Computed values

compound, system, functional, remark, isotropic hyperfine parameter a for ²⁷Al [MHz], b(²⁷Al) = (A_∥ − A_iso)/2 [MHz]
aluminum nitride, "Li–Sc defect pair (Li_Al–Sc_Al), charge +1, spin 3/2, about Cs symmetry, nucleus: Al with 4 N at 1.87 to 1.89 Å, 3.81 Å from the atom with the most spin, mean of 2 alike", PBEsol on HSE06 geometries, the isotropic part lacks core polarization, -6.91, 0.33